Calculated properties

Crystal, Symmetry, Method, Result
ZnHfS3, P3m1, r2SCAN+rVV10, ρ 5.22 g cm⁻³; energy above the lowest-energy combination of other phases 121 meV/atom; cohesive energy 4.87 eV per atom
Ca₃Ga₂N₄, C2/c, r2SCAN, net magnetic moment μ 0.00 μB/atom